Computed values

Calculations on BaNH (Pnma) with r2SCAN meta-GGA yield a heat of formation of -0.73 eV/atom. As measured, BaNH (Fm-3m) has a formation enthalpy of -225 kJ/mol (298 K).